[HISS] D03 GaFe3 (Fm-3m, cubic), at a pressure of 6 GPa (remark: doubtful: the result may have an error that comes from the set-up or the analysis): lowest optical-branch frequency at the BZ center (negative for an imaginary mode) = -314.3 cm^-1